Task: estimate the r2SCAN meta-GGA result for a (10-10) film of Y4PdZn2Al (about 7 Å thick ({211} on the underlying cubic axes), with Sn for the outermost Al).
Answer: vacuum work function 3.24 eV

Task: estimate the DFT (PBEsol) result for a (001) slab of tetragonal NbCoSi (P4/nmm) (12.3 Å film).
Answer: vacuum work function 3.43 eV

Task: estimate the r2SCAN+SOC result for a (100) slab of tetragonal LaPtPdGa2 (P4/nmm) (6.5 Å film).
Answer: vacuum work function 3.82 eV

Q: What does HISS give for a (100) thin film of FeCo2Pt (about 7 Å thick)?
A: The vacuum work function is 4.41 eV.